a learned potential, on a structure that the potential relaxed and DFT didn't run on KLiAlF5 in C2/c finished: volume by a learned potential, on a structure that it relaxed and DFT didn't = 12.18 Å³ per atom, formation energy by a learned potential, on a structure that it relaxed and DFT didn't = -3.564 eV per atom, energy above rivals by a learned potential, on a structure that it relaxed and DFT didn't = 31 meV per atom
a learned potential, on a structure that the potential relaxed and DFT didn't run on Ba4In2Se5 in R-3m finished: volume by a learned potential, on a structure that it relaxed and DFT didn't = 33.45 Å³ per atom, formation energy by a learned potential, on a structure that it relaxed and DFT didn't = -1.817 eV per atom, energy above rivals by a learned potential, on a structure that it relaxed and DFT didn't = 48 meV per atom
a learned potential, on a structure that the potential relaxed and DFT didn't run on NbWO2F4 in P4/m finished: volume by a learned potential, on a structure that it relaxed and DFT didn't = 14.95 Å³ per atom, formation energy by a learned potential, on a structure that it relaxed and DFT didn't = -2.494 eV per atom, energy above rivals by a learned potential, on a structure that it relaxed and DFT didn't = 247 meV per atom
a learned potential, on a structure that the potential relaxed and DFT didn't run on ZnSn2Cl6 in P-31m finished: volume by a learned potential, on a structure that it relaxed and DFT didn't = 26.86 Å³ per atom, formation energy by a learned potential, on a structure that it relaxed and DFT didn't = -1.158 eV per atom, energy above rivals by a learned potential, on a structure that it relaxed and DFT didn't = 99 meV per atom